Simulation summary

compound	space group	case	method	remark	highest optical phonon frequency at Γ [cm⁻¹]
Rb2LaBiS4	P2/m	at 4 GPa	PET-OMat-S (machine-learned potential)	without LO-TO splitting	268
GaBAsSb	P3m1	-	PET-MAD-S 1.6 (machine-learned potential)	without LO-TO splitting	644